DFT results

crystal & method & remark & electron barrier [eV] & hole barrier [eV] \\
\hline
Fm-3m Al(111)/I4/mcm TlInTe$_2$(110), lattice match 2 & r2SCAN+rVV10 with HSE06 band edges & this method failed a lab check: a barrier's change between two metals on one substrate & 0.297 & 0.615 \\
P6$_3$/mmc Cr$_2$AlC(0001)/P6$_3$/mmc WS$_2$(0001) & r2SCAN+rVV10 with HSE06 band edges & this method failed a lab check: a barrier's change between two metals on one substrate & 0.596 & 0.908 \\
P-62m Pt2Ge(10-10) on Pnnm PtO2(100) & r2SCAN+rVV10 with HSE06 band edges & this method failed a lab check: a barrier's change between two metals on one substrate & 0.947 & 1.17 \\
Fm-3m Cu(111)/P-3m1 CaCd$_2$Sb$_2$(01-11), lattice match 4 & r2SCAN+rVV10 with HSE06 band edges & this method failed a lab check: a barrier's change between two metals on one substrate & 0.629 & -0.0501 \\